Simulation summary

Compound	Space group	Functional	Net moment [μB/atom]
Ba2GdInS5	Cmc21	r²SCAN+rVV10	0.00
CrTi(PO4)2	P1	r²SCAN+U	0.00